* amorphous indium gallium zinc oxide with an atomic ratio of In:Ga:Zn = 2:1:3, O atom (neighbours Zn at 1.89 Å (which has 4 O), Ga at 2.10 Å (5 O), In at 2.19 Å (5 O), In at 2.37 Å (6 O), Zn at 2.50 Å (5 O)), defect-free, quenched sample 5, 1 eV broadening, energy scale calibrated to ZnO's measured peak: r2SCAN with a full core hole (remark: not checked against measurements; a learned potential made the glass) maximum cross-section σ_max of the 1st of 2 O K-edge absorption peaks 1.05 Mb, oxygen K-edge photoabsorption cross section at peak 2 of 2 0.77 Mb